compound	symmetry	case	theory	remark	result
clean tungsten (110) surface	-	reaction HfI4 → HfI4* (between the inhibitors) at a full inhibitor layer of bis(dimethylamino)dimethylsilane (bound by SiMe2(NMe2)2 → SiC4H12N* + C2H6N*; 1.3 per nm²), 1.48 nm² cell, gas at 10 Pa	transition-state theory on optB88-vdW//r2SCAN+rVV10	not checked against measurements; from a constrained structure, not a true saddle; the inhibitors move aside, over an unknown barrier; the top may be a constrained point on the way into the layer; with estimated vibrations	log10 of the net rate per site in s⁻¹, ignoring competing reactions (150 °C) -11.8; log10 of the net rate per site in s⁻¹, ignoring competing reactions (250 °C) -9.7; log10 of the net rate per site in s⁻¹, ignoring competing reactions (350 °C) -8.3
amorphous SiO2 with 4.1 OH per nm²	-	etch step (*O)2Si(OH)2 + H2O(g) + H2O(g) → (*O)Si(OH)3 + *OH + H2O(g) (H2O breaking the Si-O back bond, with a second H2O as the proton's relay), at a site where one Si atom starts bonded to O at 1.60, O at 1.63, O at 1.64, O at 1.64 Å, 1.45 nm² cell	RPBE//r2SCAN+rVV10	not checked against measurements; one patch of a glass that a learned potential made; one site of one small amorphous model; the surface is metastable, as it has a lower form	co-adsorption energy of both molecules before reaction (negative if bound) -0.66 eV
solid Ru(C10H14)(C10H8) (C10H14 has SMILES CC1=CCC2C=CCC1C2, C10H8 has SMILES c1ccc2ccccc2c1)	-	molecular crystal, space group P21/c, 4 formula units per primitive cell	r2SCAN+rVV10//rev-vdW-DF2	the same calculation in rev-vdW-DF2 missed its lab check on differences between like compounds	static sublimation energy (no vibrations) 136.0 kJ/mol; sublimation enthalpy at 298 K (estimated as the static energy minus 2RT) 131.0 kJ/mol
CHCCHCC on the Sc/Si-terminated ScSi(010) surface (c < a < b setting)	-	-	r2SCAN+rVV10//rev-vdW-DF2	the same calculation in rev-vdW-DF2 missed its lab check	formation energy (against CH4(g) and H2(g)) 7.99 eV
cubic Al3Sc	No. 221	V_Al–H complex, H next to 1 Al and 2 Sc, including the vacancy's formation, H taken from H2 gas, removed Al referred to the pure element	RPBE on rescaled r2SCAN geometries	not checked against measurements	solution energy (without zero-point energy) 1.59 eV; solution energy (with zero-point energy from r2SCAN) 1.61 eV
Ga-Zn-O in the amorphous phase (Ga:Zn at. ratio 1:2)	-	Zn atom (bonded to 5 O; to 4 O without the defect; 2.51 Å from the defect) at an O vacancy holding two H (charge +2; as one H on metal and a hydroxyl; the missing O was bonded to 1 Ga and 3 Zn; nearest metals Ga at 1.9 Å, Zn at 1.9 Å, Zn at 2.1 Å, Zn at 2.8 Å and Zn at 3.3 Å)	HSE06 on r2SCAN geometries	such values missed their lab check; a learned potential made the glass	quadrupole coupling C_Q of ⁶⁷Zn 17.2 MHz
gaseous ReO(NH2)⁻	-	doublet, anion of: amidooxorhenium	ωB97M-V//ωB97X-D3(BJ)	a ground state's spin is unsure	electronic energy of the quartet relative to the doublet 0.14 eV
the gas-phase ligand exchange Si(CH3)4 + SiH2Cl2 → SiCl(CH3)3 + SiH2ClCH3	-	-	ωB97M-V//ωB97X-D3(BJ)	not checked against measurements	activation enthalpy at 298 K (from separated reactants, singlet path) 217.7 kJ/mol
wurtzite AlN	-	O_i, charge -2	PBEsol	-	on-site force constant of O (softest direction) 14.2 eV/Å²; on-site force constant of O (intermediate direction) 23.4 eV/Å²; on-site force constant of O (stiffest direction) 23.4 eV/Å²
aqueous conversion of [Al(C6H8N3O2)(H2O)3]²⁺ (octahedral, singlet, ligand bound by 1 amine N, 1 carboxyl O and 1 ring N, protonated at ring N) to [Al(C6H10N3O2)(OH)2(H2O)2]²⁺ (trigonal bipyramidal, singlet, ligand bound by 1 carboxyl O, protonated at amine N and ring N ×2)	-	balanced by liquid water; ligand, in any protonation state: L-histidinate	LC-ωPBE-D3(BJ)/SMD//B3LYP-D4 with no outer waters	not checked against measurements	standard Gibbs energy change at 25 °C 13.1 kJ/mol
an isolated pair of neutral Sn and Ta atoms	-	lowest electronic state found, relative to the separate atoms	scalar-relativistic Hartree-Fock	not checked against measurements; lacks spin-orbit coupling, which matters here	interaction energy (1.8 Å apart) 11.71 eV; interaction energy (2 Å apart) 4.878 eV; interaction energy (2.2 Å apart) 1.676 eV; interaction energy (2.4 Å apart) -0.098 eV
gaseous TaCl4(OEt)	-	-	PBE0-D3(BJ)	-	shortest Ta-Cl distance (centre to ligand) 2.289 Å; longest Ta-Cl distance (centre to ligand) 2.345 Å; Ta-O distance (centre to ligand) 1.816 Å; intrinsic atomic orbital charge on the central Ta 1.44 e; Bader charge on the central Ta 2.71 e
iPrOH adsorbed on chlorinated monoclinic HfO2(-111), with 2.3 terminal Cl and 6.9 bridging Cl per nm²	-	coverage 0.76 per nm², intact	r2SCAN+rVV10	not checked against measurements	adsorption energy (negative if bound) -0.63 eV
clean Ni(100) surface after uptake of 25.0 H atoms/nm²	-	0.96 nm² cell	rev-vdW-DF2//r2SCAN+rVV10	a rebuilt layer, which a real surface needn't reach; its electronic state is in doubt; r2SCAN+rVV10 missed its lab check on level shifts	work function 5.33 eV; change in work function from the unmodified surface 0.13 eV
amorphous InGaZnO4 with a low mass density of 5.53 g cm⁻³	-	H atom (neighbours Zn at 1.79 Å (which has 4 O), In at 2.43 Å (5 O); nearest O at 2.14 and 2.25 Å) with the most spin in its sphere at interstitial H (charge 0; as H on metal; nearest metals Zn at 1.8 Å, In at 2.4 Å, Zn at 2.5 Å, In at 2.9 Å and Ga at 3.2 Å)	r²SCAN	a learned potential made the glass; this form is never the stable one in HSE06	isotropic ¹H hyperfine coupling 1009 MHz; principal ¹H hyperfine value (smallest in size) 1004 MHz; principal ¹H hyperfine value (middle in size) 1010 MHz; principal ¹H hyperfine value (largest in size) 1013 MHz
cubic AlAs	-	Pd_Al, in the growth that favours it most, with chemical potentials relative to the elements of -0.75 eV for Pd and -1.11 eV for Al	r2SCAN with HSE06 band edges	an unsure finite-size correction; not checked against measurements	formation energy with Fermi level at valence band top (charge -3) 7.81 eV
4-atom Mo nanocluster on ML h-BN	-	unreacted with the surface	PBEsol	the same calculation in r2SCAN+rVV10 missed its lab check; the flat form isn't level	energy of the heaped or upright form less the flat-lying form -0.54 eV
a free-standing (100) film of 6 cation layers cut from rutile (P42/mnm) TiO2	-	at -2% biaxial strain, bare	r2SCAN+rVV10	the same calculation in HSE06 missed its lab check; the k-mesh can miss a band edge	ionisation energy (from the bulk band edge, mean of both faces) 7.89 eV
perovskite CaTiO3 with 2 substitutional Ta_Ti and 1 V_Ca in 8 formula units	-	lowest arrangement found, stress-free, space group P1, pseudocubic axes a ≤ b ≤ c, single domain at 0 K and fixed strain	PBEsol	the same calculation in r2SCAN+rVV10 missed its lab check; the cell is polar, so this may be a frozen ferroelectric's response; r2SCAN+rVV10 overestimates undoped CaTiO3's permittivity	mean static permittivity 104; static permittivity along a 124; static permittivity along b 133; static permittivity along c 54.0
CH3NC(CH2)NCH3* → CH3NCCH2* + CH3N* over the Si-terminated (011) facet of IrSi (b < a < c)	-	-	rev-vdW-DF2	-	C-N distance in the transition state (breaking bond) 2.22 Å; magnitude of the transition state's imaginary frequency (rigid slab) 201 cm-1; net Bader charge on the adsorbate in the transition state -1.62 e; zero-point correction to the forward barrier -0.10 eV
amorphous 1:1:2 indium-gallium-zinc oxide	-	O atom (bonded to 2 In and 1 Ga at 1.82 to 2.15 Å), defect-free, quenched sample 1	r2SCAN with semicore states	such values missed their lab check; a learned potential made the glass	quadrupole coupling C_Q of ¹⁷O 5.08 MHz
wurtzite GaN	-	Ga_N, net spin 1 μB at charge -1 and 0 μB at charge -2	HSE06	such values missed their lab check	relaxation energy (charge -1, from the geometry of charge -2) 0.52 eV; Huang Rhys factor (charge -1, from the geometry of charge -2) 14; effective phonon energy (charge -1, along the -1/-2 configuration coordinate) 31 meV; relaxation energy (charge -2, from the geometry of charge -1) 0.52 eV; Huang Rhys factor (charge -2, from the geometry of charge -1) 14; effective phonon energy (charge -2, along the -1/-2 configuration coordinate) 31 meV
D022 Al3V	-	D022 structure	r²SCAN	not checked against measurements	ballistic conductance per area (across the (001) plane) 0.0993 ×10¹⁵ S/m²; ballistic conductance per area (across the (100) plane) 0.0719 ×10¹⁵ S/m²; ballistic conductance per area (across the (110) plane) 0.0688 ×10¹⁵ S/m²; ballistic conductance per area (across the (101) plane) 0.0797 ×10¹⁵ S/m²; ballistic conductance per area (across the (111) plane) 0.0746 ×10¹⁵ S/m²; ballistic conductance per area (mean over all planes) 0.0831 ×10¹⁵ S/m²
RhCl(CO)* → Rh(CO)* + Cl* on Rh(211)	-	-	rev-vdW-DF2	this method missed its lab check	activation barrier from the adsorbed reactant 0.21 eV
4H-SiC	No. 186	O_i–F_i pair, 4H polytype, charge +1, on the C site with 4 Si at 1.88 to 1.90 Å	r²SCAN	-	Bader charge of Si (one atom 3.0 Å from the defect's centre) 2.72 e; Bader charge of Si (one atom 3.1 Å from the defect's centre) 2.71 e; Bader charge of C (mean over 2 atoms 3.1 Å from the defect's centre) -2.71 e; Bader charge of C (mean over 2 atoms 3.5 Å from the defect's centre) -2.74 e; Bader charge of C (one atom 3.8 Å from the defect's centre) -2.70 e; Bader charge of Si (one atom 5.5 Å from the defect's centre) 2.70 e
Si dangling bond (backed by two Si and one O) near the interface of SiO2 on Si(001) (model 3)	-	0.7 Å into the Si from interface 2, total charge 0, reaction: Si• + HF → Si-F + H	r2SCAN+rVV10	one path at one site in one model; the released atom ends up bonded, not free; not checked against measurements	energy of the initial state relative to the neutral dangling bond alone and HF in the gas 0.12 eV; energy of the final state relative to the neutral dangling bond alone and HF in the gas -0.81 eV; reaction energy from separated reactants to separated products 0.07 eV
NbOI2-type monolayer of NbOCl2 in its polar form	-	doped by two symmetric gates, carriers at 300 K, atoms held fixed	PBEsol	not checked against measurements; rough if the carriers fill a light pocket	Fermi level minus the valence band maximum with 10×10¹³ holes per cm² 6 meV; Fermi level minus the valence band maximum with 3×10¹³ holes per cm² 34 meV; Fermi level minus the valence band maximum with 1×10¹³ holes per cm² 62 meV; Fermi level minus the conduction band minimum with 1×10¹³ electrons per cm² 17 meV; Fermi level minus the conduction band minimum with 3×10¹³ electrons per cm² 76 meV
hexagonal Os	No. 194	bound vacancy–oxygen pair	RPBE on rescaled r2SCAN geometries	not checked against measurements	log10 of the vacancies per host atom needed to trap half of the O (100 °C) -47.1; log10 of the vacancies per host atom needed to trap half of the O (400 °C) -26.3; log10 of the vacancies per host atom needed to trap half of the O (800 °C) -16.6
O_i point defect near the interface of a-Al2O3 on a-InGaZnO4	-	1.5 Å into the amorphous InGaZnO4 from interface 1, bonded to 1 O at charge +2, bonded to 1 Al + 1 Ga at charge -2	HSE06	one site in one model; this method missed its lab check	isotropic O-17 hyperfine coupling of the atom with the most spin (charge state +1) -50.5 MHz
gaseous TiCl2(NH2)2	-	name: diamidodichlorotitanium	ωB97M-V//ωB97X-D3(BJ)	-	N 2p share of the orbital emptied by vertical ionization 72 %; Cl 3p share of the orbital emptied by vertical ionization 19 %; Ti 3d share of the orbital emptied by vertical ionization 8 %; root-mean-square radius of the orbital emptied by vertical ionization 1.7 Å
Ti-doped tetragonal ZrO2 (P42/nmc) with 12.5% of the cation sites substituted	-	clamped to the polar phase's (001) plane at -2% biaxial strain, in its own lowest orientation, one quasi-random Zr28Ti4O64 cell	r2SCAN+rVV10	-	mean Bader charge of Ti 2.34 e; mean Bader charge of Zr 2.69 e; mean Bader charge of O -1.33 e
gaseous tris(methylcyclopentadienyl)yttrium (Y(MeCp)3)	-	C atom (bonded to H, 2 C and Y; C-C 1.41 Å, C-Y 2.72 Å; one of 6 alike), isolated molecule	r2SCAN on r2SCAN+rVV10 geometries	-	Bader charge of C (ground state) -0.10 e; Bader charge of C (with the core hole, counting its charge) -1.28 e